First-principles data

DFT (r2SCAN) predicts that Sn substituting for Sb (site 1 of 2) in Sc4Sb3Se [Cmmm] (1 in 12) has a density of states within about 0.4 eV of the Fermi energy of 0.292 states/eV per atom. MACE-MPA-0 (machine-learned potential) gives a Mn_Al center in MoSi2-type Au2Al (substituted fraction x = 1/9) a substitution energy E_sub of 0.56 eV. LAK gives Ge8SnSi [Cm] (remark: doubtful: it includes the strain energy of another functional's geometry) a ΔHf of 0.06 eV per atom. HSEsol gives Co4LiZnGe2 [P4/mmm] a calculated energy gap of 0.00 eV.